Simulation summary

Crystal; Symmetry; Method; Result
SrSc2MgAu4; R-3m; DFT-r2SCAN; "mean net atomic charge of Sr from Bader analysis 1.41 e; mean net atomic charge of Sc from Bader analysis 1.63 e; mean net atomic charge of Mg from Bader analysis 1.60 e; mean net atomic charge of Au from Bader analysis -1.57 e"
Sc5Al3C4; P4/mbm; DFT-r2SCAN; "mean net atomic charge of Sc from Bader analysis 1.64 e; mean net atomic charge of Al from Bader analysis 0.73 e; mean net atomic charge of C from Bader analysis -2.59 e"
La4AuGe; Pnma; DFT-r2SCAN; "mean net atomic charge of La from Bader analysis 1.01 e; mean net atomic charge of Au from Bader analysis -2.12 e; mean net atomic charge of Ge from Bader analysis -1.91 e"
V3Sb(PO4)4; Pm; r2SCAN+U; "mean net atomic charge of V from Bader analysis 2.04 e; mean net atomic charge of Sb from Bader analysis 2.15 e; mean net atomic charge of P from Bader analysis 3.87 e; mean net atomic charge of O from Bader analysis -1.49 e"
Ba2RhIrGa6; C2/m; DFT-r2SCAN; "mean net atomic charge of Ba from Bader analysis 1.20 e; mean net atomic charge of Rh from Bader analysis -1.08 e; mean net atomic charge of Ir from Bader analysis -1.42 e; mean net atomic charge of Ga from Bader analysis 0.02 e"
CrN6H18I7; C2/m; r2SCAN+U+rVV10; "mean net atomic charge of Cr from Bader analysis 1.79 e; mean net atomic charge of N from Bader analysis -1.20 e; mean net atomic charge of H from Bader analysis 0.43 e; mean net atomic charge of I from Bader analysis -0.32 e"
Na3Ag3CuCl8; C2/m; r2SCAN+U; "mean net atomic charge of Na from Bader analysis 0.88 e; mean net atomic charge of Ag from Bader analysis 0.62 e; mean net atomic charge of Cu from Bader analysis 1.03 e; mean net atomic charge of Cl from Bader analysis -0.69 e"
YRhZn3; P21/m; DFT-r2SCAN; "mean net atomic charge of Y from Bader analysis 1.68 e; mean net atomic charge of Rh from Bader analysis -1.13 e; mean net atomic charge of Zn from Bader analysis -0.18 e"
Sr2Mo2O5N; Pmmm; r2SCAN+U; "mean net atomic charge of Sr from Bader analysis 1.63 e; mean net atomic charge of Mo from Bader analysis 2.38 e; mean net atomic charge of O from Bader analysis -1.30 e; mean net atomic charge of N from Bader analysis -1.49 e"
Ag2Au3Ge; Cmmm; DFT-r2SCAN; "mean net atomic charge of Ag from Bader analysis 0.23 e; mean net atomic charge of Au from Bader analysis -0.31 e; mean net atomic charge of Ge from Bader analysis 0.47 e"
Cs2BaCdBi2; Pmc21; r2SCAN+rVV10; "mean net atomic charge of Cs from Bader analysis 0.63 e; mean net atomic charge of Ba from Bader analysis 1.27 e; mean net atomic charge of Cd from Bader analysis 0.07 e; mean net atomic charge of Bi from Bader analysis -1.30 e"
MgHfPt; P4/nmm; DFT-r2SCAN; "mean net atomic charge of Mg from Bader analysis 1.48 e; mean net atomic charge of Hf from Bader analysis 1.72 e; mean net atomic charge of Pt from Bader analysis -3.20 e"
Fe2Rh3; I4/mmm; DFT-r2SCAN; "mean net atomic charge of Fe from Bader analysis 0.72 e; mean net atomic charge of Rh from Bader analysis -0.48 e"
C11H11N3O2; Cc; r2SCAN+rVV10; "mean net atomic charge of C from Bader analysis 0.35 e; mean net atomic charge of H from Bader analysis 0.14 e; mean net atomic charge of O from Bader analysis -1.22 e; mean net atomic charge of N from Bader analysis -0.99 e"
Am2TiO4; I4/mmm; r2SCAN+U; "mean net atomic charge of Am from Bader analysis 1.64 e; mean net atomic charge of Ti from Bader analysis 2.21 e; mean net atomic charge of O from Bader analysis -1.37 e"
SrCuAtO6; P312; r2SCAN+U; "mean net atomic charge of Sr from Bader analysis 1.72 e; mean net atomic charge of Cu from Bader analysis 1.46 e; mean net atomic charge of At from Bader analysis 3.30 e; mean net atomic charge of O from Bader analysis -1.08 e"
BaRuN3; Cmcm; DFT-r2SCAN; "mean net atomic charge of Ba from Bader analysis 1.49 e; mean net atomic charge of Ru from Bader analysis 0.99 e; mean net atomic charge of N from Bader analysis -0.83 e"
Mg3Rh2Ga3; Cmcm; DFT-r2SCAN; "mean net atomic charge of Mg from Bader analysis 1.56 e; mean net atomic charge of Rh from Bader analysis -1.69 e; mean net atomic charge of Ga from Bader analysis -0.43 e"
PbInPuBr6; P-31c; r2SCAN+U; "mean net atomic charge of Pb from Bader analysis 1.22 e; mean net atomic charge of In from Bader analysis 0.79 e; mean net atomic charge of Pu from Bader analysis 1.94 e; mean net atomic charge of Br from Bader analysis -0.66 e"
PdVTe6; P-1; r2SCAN+rVV10; "mean net atomic charge of Pd from Bader analysis -0.12 e; mean net atomic charge of V from Bader analysis 1.07 e; mean net atomic charge of Te from Bader analysis -0.16 e"
Ba2Te3O10; C2/m; DFT-r2SCAN; "mean net atomic charge of Ba from Bader analysis 1.68 e; mean net atomic charge of Te from Bader analysis 3.03 e; mean net atomic charge of O from Bader analysis -1.25 e"
Hf4Rh5Ir; C2/m; DFT-r2SCAN; "mean net atomic charge of Hf from Bader analysis 1.72 e; mean net atomic charge of Rh from Bader analysis -1.08 e; mean net atomic charge of Ir from Bader analysis -1.44 e"
perovskite KMgF3; -; DFT-r2SCAN; "mean net atomic charge of K from Bader analysis 0.89 e; mean net atomic charge of Mg from Bader analysis 1.79 e; mean net atomic charge of F from Bader analysis -0.89 e"
Bi5Cu2O12; C2/m; r2SCAN+U; "mean net atomic charge of Bi from Bader analysis 2.14 e; mean net atomic charge of Cu from Bader analysis 1.42 e; mean net atomic charge of O from Bader analysis -1.13 e"